Simulation summary

With HSE06 ΔSCF on r²SCAN+rVV10 geometries, we obtain for a surface Al atom (bonded to 3 O, and to Cl of the adsorbate; 0.3 Å above the adsorbate-free surface's top heavy atom) beside intact adsorbed WOCl4 on clean α-Al2O3(0001) surface (coverage 0.73 × 10¹⁴ cm⁻²) (remark: its lab check passed, but had no case like this; partly dissociated, with a bond stretched by over 18%; at best metastable, as a reacted form is lower; a bond of the surface opens) a core-level Al 2p3/2 binding-energy shift (relative to the substrate's own line) of 0.26 eV. Calculations on a surface Al atom (bonded to 3 N, and to Ru of the adsorbate; 0.3 Å above the adsorbate-free surface's top heavy atom) beside intact adsorbed Ru(EtCp)2 on bare AlN (10-10) substrate (coverage 0.59 × 10¹⁴ cm⁻²) with HSE06 ΔSCF on r²SCAN+rVV10 geometries (remark: its lab check passed, but had no case like this; partly dissociated, with a bond stretched by over 18%) yield a core-level Al 2p3/2 binding-energy shift (relative to the substrate's own line) of 0.22 eV.